First-principles data

GGA-PBEsol run on Zn3SSe2 (space group #36), (100) slab, 11.7-Å-thick slab finished: ionization potential = 5.88 eV
GGA-PBE run on ordered CdTe0.5Se0.5 (space group #115) finished: bulk modulus = 40 GPa
r2SCAN0 run on HfTiSi2O8 (space group #119) finished: calculated widest gap near the Fermi level = 5.305 eV, calculated gap between filled and empty levels = 5.305 eV
GGA-PBEsol run on zinc-blende TiC (space group #216), (110) slab, 10.0-Å-thick slab finished: calculated smallest direct gap = 0.488 eV
GGA-PBE run on ordered Sn0.5Si0.5O2 (space group #65), (010) slab, 13.0-Å-thick slab finished: electron affinity = 5.86 eV
HSE06@PBE run on orthorhombic TlI, ultrathin sheet, 2 monolayers finished: ionization potential = 5.54 eV [lab value: TlI (Cmcm): ionisation energy 5.6 eV (p-type)]
r2SCAN+rVV10 run on WMoS2Te2 (space group #156), neutral W-site vacancy, 24-atom supercell, elemental reference states (remark: doubtful: it includes the strain energy of another functional's geometry) finished: defect formation energy = 3.33 eV
rev-vdW-DF2 run on CrMnP2S6 (space group C2), sheet, 1 layer finished: energy of formation = -0.41 eV per atom
revPBE+D3(BJ) run on BaSnF4 (space group P4/nmm), sheet, 2 layers finished: electron affinity = 1.98 eV
GGA-PBE run on luzonite-type In0.25Ga0.75As, neutral Ga-site vacancy, simulation box of 32 atoms (remark: doubtful: the moment doesn't fit the electron count, so bands are partly filled on this k-mesh) finished: calculated gap between filled and empty levels = 0.000 eV
PET-OMat-S (machine-learned potential) run on CsCl-type KCl, (110) slab, 13.6-Å-thick slab finished: surface energy = 0.18 J/m² [lab value: KCl (Fm-3m): surface energy 0.11 J/m² (298 K)]
r²SCAN run on ordered BeTe0.75Se0.25 (space group #215), Bi substituting for Te, substitution level 1/12 finished: lattice constant a = 5.549 Å, mean distance from the doped site to its 4 nearest neighbours = 2.486 Å, change in volume per atom = 0.321 %